Computed values

## orthorhombic CoPd5 (Cmmm, #65), under 7.5 GPa
DFT (LDA) results
net magnetic moment μ: 0.61 μB/atom

## cubic ScIrCoGe (F-43m, #216), under 5 GPa
DFT-PBEsol results
net magnetic moment μ: 0.25 μB/atom